Calculated properties

r2SCAN+rVV10 predicts that one CO molecule in phosphorus-doped oxide (PSG) with 1 P per 8 Si (Si32P4O74 cell) (TS at the bottleneck of a single cell, center 2.21 Å from the nearest atom of the guest-free glass, closest contact d(O···O) = 2.53 Å) (remark: the glass is a bond-switching model) has a highest harmonic vibrational wavenumber of the guest in the rigid glass of 2170 cm-1, a guest harm. vib. freq. (2nd highest, glass fixed) of 280 cm-1, a harmonic vibrational frequency of the guest's 3rd highest mode with the glass atoms frozen of 240 cm-1, a 4th highest harmonic frequency of the guest (host atoms fixed) of 180 cm-1 and a 5th highest harmonic frequency of the guest (host atoms fixed) of 150 cm-1.
r2SCAN+rVV10 gives one NH3 molecule in hydrogenated amorphous silicon carbonitride (SiCN:H) with 21% H (modelled as Si46N32C26H28) (at one cell's lowest site, centred 0.4 Å from the nearest atom of the undisturbed glass, closest contact N to Si 1.86 Å, at rest) (remark: the glass is a bond-switching model; bonds of the glass change; for the intact gas, which may also react with the glass; counted from a lower form of the glass) a 7th highest harmonic frequency of the guest (host atoms fixed) of 930 cm-1, a 8th highest harmonic frequency of the guest (host atoms fixed) of 830 cm-1, a 9th highest harmonic frequency of the guest (host atoms fixed) of 500 cm-1, a 10th highest harmonic frequency of the guest (host atoms fixed) of 390 cm-1, a 11th highest harmonic frequency of the guest (host atoms fixed) of 240 cm-1 and a 12th highest harmonic frequency of the guest (host atoms fixed) of 190 cm-1.
r2SCAN+rVV10 predicts that one H2O molecule in InGaZnO4 (amorphous) (static, min.-energy site, 1 cell, d(center–nearest atom) = 2.05 Å in pristine glass, min. contact d(H···O) = 1.31 Å) (remark: a learned potential made the glass; bonds of the glass change; for the intact gas, which may also react with the glass) has a 7th highest harmonic frequency of the guest (host atoms fixed) of 470 cm-1, a 8th highest harmonic frequency of the guest (host atoms fixed) of 340 cm-1 and a 9th highest harmonic frequency of the guest (host atoms fixed) of 310 cm-1.
r2SCAN+rVV10 predicts that one Ar atom in a-C:H network whose H atomic fraction is 36% (represented by C96H54) (transition structure at the limiting constriction of one cell, ring size 27 (all C), centered 1.47 Å from the closest atom of the pristine network, guest–host d_min = 2.23 Å for Ar···H) (remark: the glass is a bond-switching model) has a highest harmonic vibrational wavenumber of the guest in the rigid glass of 270 cm-1 and a guest harm. vib. freq. (2nd highest, glass fixed) of 180 cm-1.
r2SCAN+rVV10 gives one Ar atom in Al2O3 (amorphous) (guest at the transition state, in the ring of 6 Al and 6 O forming one cell's bottleneck, centered 0.88 Å from the nearest atom of the guest-free glass, with a closest Ar–Al contact of 2.22 Å) (remark: a learned potential made the glass; bonds of the glass change; a lower path may be missing) a highest harmonic vibrational wavenumber of the guest in the rigid glass of 350 cm-1 and a guest harm. vib. freq. (2nd highest, glass fixed) of 270 cm-1.
r2SCAN+rVV10 predicts that one H2O molecule in Zr2Al2O7 (amorphous) (static, min.-energy site, 1 cell, d(center–nearest atom) = 2.37 Å in pristine glass, min. contact d(H···O) = 1.56 Å) (remark: a learned potential made the glass; for the intact gas, which may also react with the glass) has a highest harmonic vibrational wavenumber of the guest in the rigid glass of 3450 cm-1, a guest harm. vib. freq. (2nd highest, glass fixed) of 2930 cm-1, a harmonic vibrational frequency of the guest's 3rd highest mode with the glass atoms frozen of 1690 cm-1, a 4th highest harmonic frequency of the guest (host atoms fixed) of 1040 cm-1, a 5th highest harmonic frequency of the guest (host atoms fixed) of 790 cm-1 and a 6th highest harmonic frequency of the guest (host atoms fixed) of 660 cm-1.
r2SCAN+rVV10 gives one HCl molecule in silicon (amorphous, hydrogenated, 10 at.% H, cell formula H12Si108) (static, min.-energy site, 1 cell, d(center–nearest atom) = 2.52 Å in pristine glass, min. contact d(H···Si) = 2.49 Å) (remark: a learned potential made the glass; for the intact gas, which may also react with the glass) a highest harmonic vibrational wavenumber of the guest in the rigid glass of 2370 cm-1, a guest harm. vib. freq. (2nd highest, glass fixed) of 430 cm-1, a harmonic vibrational frequency of the guest's 3rd highest mode with the glass atoms frozen of 400 cm-1, a 4th highest harmonic frequency of the guest (host atoms fixed) of 110 cm-1, a 5th highest harmonic frequency of the guest (host atoms fixed) of 80 cm-1 and a 6th highest harmonic frequency of the guest (host atoms fixed) of 60 cm-1.
r2SCAN+rVV10 gives one H2 molecule in TiSi2O6 (amorphous) (transition state at the bottleneck of one cell, in a ring of 3 Ti, 4 Si and 7 O atoms, centered 2.22 Å from the nearest atom of the unperturbed glass, shortest contact H–O 2.05 Å) (remark: a learned potential made the glass) a highest harmonic vibrational wavenumber of the guest in the rigid glass of 4400 cm-1, a guest harm. vib. freq. (2nd highest, glass fixed) of 740 cm-1, a harmonic vibrational frequency of the guest's 3rd highest mode with the glass atoms frozen of 640 cm-1, a 4th highest harmonic frequency of the guest (host atoms fixed) of 550 cm-1 and a 5th highest harmonic frequency of the guest (host atoms fixed) of 290 cm-1.
r2SCAN+rVV10 gives one CH4 molecule in amorphous Si36N22C28H54 (SiCN:H, [H] = 39 at.%) (TS, bottleneck of a single cell, ring of 12 Si + 5 C + 7 N, center 1.4 Å from nearest unperturbed host atom, min. contact H–H 1.85 Å) (remark: the glass is a bond-switching model) a 13th highest harmonic frequency of the guest (host atoms fixed) of 340 cm-1 and a 14th highest harmonic frequency of the guest (host atoms fixed) of 260 cm-1.
r2SCAN+rVV10 predicts that one He atom in amorphous HfAl2O5 (at one cell's bottleneck, in a ring of 4 Al, 2 Hf and 6 O atoms, centred 1.83 Å from the nearest atom of the undisturbed glass, closest contact He to O 2.07 Å, at the transition state) (remark: a learned potential made the glass) has a highest harmonic vibrational wavenumber of the guest in the rigid glass of 710 cm-1 and a guest harm. vib. freq. (2nd highest, glass fixed) of 510 cm-1.
r2SCAN+rVV10 predicts that one NH3 molecule in FSG dielectric (SiOF) with [F] = 7 at.% (Si36F8O68) (guest at the transition state, in the ring of 10 Si and 10 O forming one cell's bottleneck, centered 1.72 Å from the nearest atom of the guest-free glass, with a closest N–Si contact of 2.00 Å) (remark: the glass is a bond-switching model) has a 7th highest harmonic frequency of the guest (host atoms fixed) of 840 cm-1, a 8th highest harmonic frequency of the guest (host atoms fixed) of 720 cm-1, a 9th highest harmonic frequency of the guest (host atoms fixed) of 400 cm-1, a 10th highest harmonic frequency of the guest (host atoms fixed) of 330 cm-1 and a 11th highest harmonic frequency of the guest (host atoms fixed) of 160 cm-1.
r2SCAN+rVV10 predicts that one Ar atom in porous low-k organosilicate glass (SiCOH) with two methyl groups per three Si atoms (simulated as Si27C18O45H54) (TS geometry at one supercell's bottleneck, centred 2.52 Å from the nearest atom of the empty host, with a closest Ar–H contact of 2.83 Å) (remark: the glass is a bond-switching model) has a highest harmonic vibrational wavenumber of the guest in the rigid glass of 70 cm-1 and a guest harm. vib. freq. (2nd highest, glass fixed) of 50 cm-1.
r2SCAN+rVV10 predicts that one NO molecule in amorphous SiN:H containing 20 at.% hydrogen (modeled as Si44N62H26) (TS geometry at one supercell's bottleneck, centred 0.99 Å from the nearest atom of the empty host, with a closest N–Si contact of 1.99 Å) (remark: the glass is a bond-switching model; the search can miss sites where the gas takes an electron or reacts; for the intact gas, which may also react with the glass; the gas reacts beyond the saddle; the gas is partly an ion, which semilocal DFT favours; some of the gas's spin passes to the glass) has a highest harmonic vibrational wavenumber of the guest in the rigid glass of 1720 cm-1, a guest harm. vib. freq. (2nd highest, glass fixed) of 440 cm-1, a harmonic vibrational frequency of the guest's 3rd highest mode with the glass atoms frozen of 380 cm-1, a 4th highest harmonic frequency of the guest (host atoms fixed) of 320 cm-1 and a 5th highest harmonic frequency of the guest (host atoms fixed) of 310 cm-1.
r2SCAN+rVV10 gives one CO2 molecule in low-k organosilicate glass (SiCOH) with a 1:3 CH3:Si ratio (Si30C10O55H30 supercell) (at one cell's bottleneck, in a ring of 11 Si and 11 O atoms, centred 1.64 Å from the nearest atom of the undisturbed glass, closest contact O to H 2.38 Å, at the transition state) (remark: the glass is a bond-switching model) a 7th highest harmonic frequency of the guest (host atoms fixed) of 110 cm-1 and a 8th highest harmonic frequency of the guest (host atoms fixed) of 50 cm-1.
r2SCAN+rVV10 gives one N2 molecule in SiO2 (amorphous) (guest at the saddle point in one glass model's migration bottleneck, inside a ring with 8 Si and 8 O members, centred 2.04 Å from the nearest atom before gas insertion, tightest contact N to O 2.59 Å) (remark: a learned potential made the glass) a highest harmonic vibrational wavenumber of the guest in the rigid glass of 2490 cm-1, a guest harm. vib. freq. (2nd highest, glass fixed) of 270 cm-1, a harmonic vibrational frequency of the guest's 3rd highest mode with the glass atoms frozen of 230 cm-1, a 4th highest harmonic frequency of the guest (host atoms fixed) of 190 cm-1 and a 5th highest harmonic frequency of the guest (host atoms fixed) of 160 cm-1.
r2SCAN+rVV10 gives one NH3 molecule in Si42C10O64 model of amorphous silicon oxycarbide containing 9 at.% carbon and no hydrogen (static, min.-energy site, 1 cell, d(center–nearest atom) = 2.38 Å in pristine glass, min. contact d(N···Si) = 1.97 Å) (remark: the glass is a bond-switching model; for the intact gas, which may also react with the glass) a highest harmonic vibrational wavenumber of the guest in the rigid glass of 3510 cm-1, a guest harm. vib. freq. (2nd highest, glass fixed) of 3480 cm-1, a harmonic vibrational frequency of the guest's 3rd highest mode with the glass atoms frozen of 3380 cm-1, a 4th highest harmonic frequency of the guest (host atoms fixed) of 1640 cm-1, a 5th highest harmonic frequency of the guest (host atoms fixed) of 1630 cm-1 and a 6th highest harmonic frequency of the guest (host atoms fixed) of 1320 cm-1.
r2SCAN+rVV10 gives one CO molecule in amorphous SiBCN with 8% H (modelled as Si28B24N54C8H10) (at one cell's bottleneck, in a ring of 4 Si, 4 B, 2 C and 6 N atoms, centred 1.84 Å from the nearest atom of the undisturbed glass, closest contact O to H 1.88 Å, at the transition state) (remark: the glass is a bond-switching model; for the intact gas, which may also react with the glass) a highest harmonic vibrational wavenumber of the guest in the rigid glass of 2010 cm-1, a guest harm. vib. freq. (2nd highest, glass fixed) of 350 cm-1, a harmonic vibrational frequency of the guest's 3rd highest mode with the glass atoms frozen of 310 cm-1, a 4th highest harmonic frequency of the guest (host atoms fixed) of 250 cm-1 and a 5th highest harmonic frequency of the guest (host atoms fixed) of 130 cm-1.
r2SCAN+rVV10 predicts that one He atom in AlN (amorphous) (guest at the transition state, in the ring of 4 Al and 4 N forming one cell's bottleneck, centered 1.82 Å from the nearest atom of the guest-free glass, with a closest He–Al contact of 1.96 Å) (remark: a learned potential made the glass) has a highest harmonic vibrational wavenumber of the guest in the rigid glass of 970 cm-1 and a guest harm. vib. freq. (2nd highest, glass fixed) of 540 cm-1.
r2SCAN+rVV10 gives one H2O molecule in Ta2O5 (amorphous) (guest at the saddle point in one glass model's migration bottleneck, inside a ring with 6 Ta and 6 O members, centred 2.34 Å from the nearest atom before gas insertion, tightest contact H to O 1.69 Å) (remark: a learned potential made the glass; for the intact gas, which may also react with the glass) a highest harmonic vibrational wavenumber of the guest in the rigid glass of 3770 cm-1, a guest harm. vib. freq. (2nd highest, glass fixed) of 3540 cm-1, a harmonic vibrational frequency of the guest's 3rd highest mode with the glass atoms frozen of 1590 cm-1, a 4th highest harmonic frequency of the guest (host atoms fixed) of 600 cm-1, a 5th highest harmonic frequency of the guest (host atoms fixed) of 530 cm-1 and a 6th highest harmonic frequency of the guest (host atoms fixed) of 430 cm-1.
r2SCAN+rVV10 gives one CH4 molecule in amorphous Si40C44H60 (SiC:H, [H] = 42 at.%) (at one cell's bottleneck, in a ring of 10 Si and 10 C atoms, centred 1.29 Å from the nearest atom of the undisturbed glass, closest contact H to H 1.69 Å, at the transition state) (remark: the glass is a bond-switching model) a 7th highest harmonic frequency of the guest (host atoms fixed) of 1360 cm-1, a 8th highest harmonic frequency of the guest (host atoms fixed) of 1320 cm-1, a 9th highest harmonic frequency of the guest (host atoms fixed) of 1300 cm-1, a 10th highest harmonic frequency of the guest (host atoms fixed) of 730 cm-1, a 11th highest harmonic frequency of the guest (host atoms fixed) of 510 cm-1 and a 12th highest harmonic frequency of the guest (host atoms fixed) of 400 cm-1.
r2SCAN+rVV10 gives one H2 molecule in MgSiO3 (amorphous) (static, min.-energy site, 1 cell, d(center–nearest atom) = 2.43 Å in pristine glass, min. contact d(H···O) = 2.19 Å) (remark: a learned potential made the glass) a highest harmonic vibrational wavenumber of the guest in the rigid glass of 4200 cm-1, a guest harm. vib. freq. (2nd highest, glass fixed) of 760 cm-1, a harmonic vibrational frequency of the guest's 3rd highest mode with the glass atoms frozen of 510 cm-1, a 4th highest harmonic frequency of the guest (host atoms fixed) of 340 cm-1, a 5th highest harmonic frequency of the guest (host atoms fixed) of 230 cm-1 and a 6th highest harmonic frequency of the guest (host atoms fixed) of 190 cm-1.
r2SCAN+rVV10 gives one HCl molecule in B- and P-doped silica glass with B:P:Si = 3:2:14 (simulated as Si28B6P4O75) (geometry: transition state, site: bottleneck of one cell, ring atoms: 8 Si, 2 B, 1 P, 11 O, center to nearest atom of undisturbed glass: 1.31 Å, closest contact: H–O 2.19 Å) (remark: the glass is a bond-switching model; for the intact gas, which may also react with the glass) a highest harmonic vibrational wavenumber of the guest in the rigid glass of 2850 cm-1, a guest harm. vib. freq. (2nd highest, glass fixed) of 490 cm-1, a harmonic vibrational frequency of the guest's 3rd highest mode with the glass atoms frozen of 350 cm-1, a 4th highest harmonic frequency of the guest (host atoms fixed) of 210 cm-1 and a 5th highest harmonic frequency of the guest (host atoms fixed) of 110 cm-1.
r2SCAN+rVV10 gives one Ar atom in GeS2 (amorphous) (guest at the saddle point in one glass model's migration bottleneck, inside a ring with 9 Ge and 9 S members, centred 2.43 Å from the nearest atom before gas insertion, tightest contact Ar to S 3.12 Å) (remark: a learned potential made the glass; the top is approximate, as no saddle converged) a highest harmonic vibrational wavenumber of the guest in the rigid glass of 140 cm-1 and a guest harm. vib. freq. (2nd highest, glass fixed) of 100 cm-1.
r2SCAN+rVV10 gives one Xe atom in organosilicate glass (SiCOH) with one methyl group to each Si (modelled as Si22C22O33H66) (at one cell's bottleneck, centred 1.88 Å from the nearest atom of the undisturbed glass, closest contact Xe to H 2.90 Å, at the transition state) (remark: the glass is a bond-switching model; what the saddle joins is unconfirmed; the barrier is only a lower bound for its path; one of the path's saddles is unconfirmed, so the barrier may be too low) a highest harmonic vibrational wavenumber of the guest in the rigid glass of 80 cm-1 and a guest harm. vib. freq. (2nd highest, glass fixed) of 50 cm-1.